DFT results

trigonal CaCl2 in P-3m1, no. 164
functional: rev-vdW-DF2
lowest q = 0 optical phonon frequency ν_opt (minus sign if imaginary): 162.5 cm^-1
direction-averaged lattice contribution to the thermal conductivity at 300 K: 4.633 W m-1 K-1
κ_ph(300 K) perpendicular to the c axis: 6.440 W m-1 K-1
isotopically pure lattice thermal conductivity κ_pure at 300 K, averaged over x, y and z: 4.705 W m-1 K-1
experiment: CaCl2 (Pnnm): thermal conductivity 0.04 W/(cm K)

Ge5C3 in Cm
functional: r2SCAN
lowest q = 0 optical phonon frequency ν_opt (minus sign if imaginary): 83.54 cm^-1

monoclinic Zn2Sb2O7 in C2/m, no. 12
functional: HSE06
remark: doubtful
harmonic mean of the directional hole effective masses: 2.804 m₀

tetragonal ZnNiP in I4/mmm, no. 139
functional: PBEsol
lowest q = 0 optical phonon frequency ν_opt (minus sign if imaginary): 113.2 cm^-1
300 K lattice-scattering resistivity in the basal plane: 9.628 micro-ohm cm
phonon-limited resistivity along the c axis at 300 K: 28.70 micro-ohm cm
λ: 0.209
electron MFP at 300 K: 13.43 nm

trigonal ordered HfSe1.5S0.5 in P-3m1, no. 164
functional: PET-OMat-S+D3(BJ) (machine-learned potential)
incompressibility: 38 GPa

Y2Ag2Te in P-6m2
functional: MACE-MPA-0 (machine-learned potential)
stiffness matrix element C44: 22.10 GPa
isotropic Poisson ratio (VRH): 0.329
polycrystalline longitudinal sound velocity: 3.724 km s⁻¹
polycrystalline shear wave velocity: 1.882 km s⁻¹
Θ_D (elastic): 209.5 K

monoclinic MgCdHgS3 in Cm, no. 8
functional: PBEsol
remark: without LO-TO splitting
highest Γ-point phonon frequency: 343 cm^-1

hexagonal MoGeSi in P-62m, no. 189
functional: HSE06
computed band gap: 0.00 eV

rhombohedral ZnRhF6 in R-3, no. 148, +2.4% biaxial strain in (0001), no Poisson relaxation
functional: r2SCAN
lowest q = 0 optical phonon frequency ν_opt (minus sign if imaginary): 120.1 cm^-1

Al2B6N5P3 in P3m1
functional: TASK
computed band gap: 0.58 eV

rhombohedral Pb7S2Se3Te2 in R3m, no. 160
functional: PBEsol
computed band gap: 0.41 eV

trigonal In2AlN3 in P-3m1, no. 164
functional: PBEsol
cell volume per atom: 11.1 A^3/atom

InAl2N3 in P3m1, -1% uniaxial strain along [0001]
functional: r2SCAN
remark: without LO-TO splitting
highest Γ-point phonon frequency: 815 cm^-1

tetragonal MgZn2S2Se in I-4m2, no. 119
functional: r2SCAN
cell parameter a: 3.939 angstrom
c-axis lattice parameter: 16.71 angstrom
ρ: 3.821 g/cc
mean nearest-neighbour distance: 2.387 angstrom

LaY3PSbBi2 in Pm
functional: r2SCAN
average nearest-neighbor distance around La (CN = 6): 3.170 angstrom
average nearest-neighbor distance around Y (CN = 6): 3.096 angstrom

cubic TiMoNiAl in F-43m, no. 216
functional: PET-OMat-S (machine-learned potential)
remark: without LO-TO splitting
highest Γ-point phonon frequency: 307 cm^-1